First-principles data

Mo3MnAl2 in P4mm, (110) surface plane, 8.7 Å film by DFT-PBE (remark: doubtful) → density of states within about 0.2 eV of the Fermi energy 0.703 states/eV per atom
Mg2ZnO3 in P-3m1, point defect N_O (next to 1 Mg and 4 Zn), 4.17% N by DFT-r2SCAN → unit-cell parameter a 3.464 angstrom, lattice constant c 12.85 angstrom, average nearest-neighbor distance at the 5-coordinate dopant site 2.075 angstrom, change in average atomic volume 0.291 %
CuAl4 in C2/m, (001) surface plane, 5.9 Å film by DFT-r2SCAN → density of states within about 0.2 eV of the Fermi energy 0.379 states/eV per atom
ordered Hf0.5Zr0.5O2 in Cmmm, point defect V_Hf×, 24-atom cell, from the pure elements by DFT-PBE → ΔEf 16.96 eV
CdAl2S2O2 in Imma by DFT-r2SCAN → enthalpy of formation -1.73 eV per atom
ordered Ge0.5Si0.5O2 in Cmmm, (100) surface plane, 12.1 Å film by DFT-PBEsol → average nearest-neighbor distance ⟨dNN⟩ 1.769 angstrom, film thickness t from the outermost nuclear positions 11.72 angstrom, minimum interatomic distance 1.685 angstrom
ordered Si0.5Sn0.5 in R-3m, point defect Sb_Si, 1 in 14 by DFT-PBEsol → density of states within about 0.4 eV of the Fermi energy 0.265 states/eV per atom
2H-MoTe2, two-dimensional (2D) nanosheet, 3 layers by rev-vdW-DF2 → cleavage energy 0.38 J m-2